{"compound": "alpha-quartz SiO2", "space_group": "P3221", "system": "Mg on Si's site next to a vacancy of O, charge -1, spin 1/2, about C1 symmetry, nucleus: O with 2 Si at 1.62 Å, 1.62 Å from the atom with the most spin", "method": "HSE06", "isotropic ¹⁷O hyperfine constant A_iso [MHz]": -81.8, "axial component of the ¹⁷O hyperfine tensor, (A∥ − A_iso)/2 [MHz]": -6.70, "¹⁷O quadrupolar coupling constant C_Q [MHz]": -5.62, "EFG asymmetry parameter η": 0.22, "spin-up minus spin-down electron count in the atom's Voronoi cell [electrons]": 0.049, "atomic s spin population ρ_s (PAW sphere) [electrons]": 0.009}
{"compound": "amorphous Hf2Si2O5N2", "system": "reaction Si-N + H2O → Si-OH + H-N of one molecule with one Si-N bond, at one 1.69 Å bond picked as typical, with the attacked Si bonded to 2 O and 2 N, and the leaving N to 3 Si at angles of 120° and 151° to the bond", "method": "rev-vdW-DF2 on r²SCAN+rVV10 geometries", "remark": "barely checked against measurements; a learned potential made the glass; other bonds change too; probably about 0.2 eV too low, to judge by coupled cluster on molecules; the search is unsure in glasses with a metal; includes the molecule's move from another atom, where it may react more easily; the attacked bond doesn't fully break", "activation energy relative to the molecule's lowest-energy state next to the bond [eV]": 2.81}
{"compound": "polar o-ZrO2 with 3.12% of the cations replaced by Sr and 1.56% of the O sites left vacant as compensation", "system": "zero stress, single Zr31SrO63 SQS cell, homogeneous polarization switching with polar and spacer layers interchanged", "method": "r²SCAN", "remark": "the same calculation in r2SCAN+rVV10 missed its lab check; real films switch at far lower fields", "intrinsic coercive field from the maximum slope of the switching path, forward [MV/cm]": 8.5, "backward-switching intrinsic E_c, from the steepest gradient of the energy–polarization path [MV/cm]": 7.0}
{"compound": "gaseous MoI", "system": "name: molybdenum monoiodide", "method": "ωB97M-V//ωB97X-D3(BJ)", "ΔE for cation relaxation from the neutral equilibrium structure [eV]": -0.03, "energy change of the anion on relaxation from the neutral geometry [eV]": -0.20}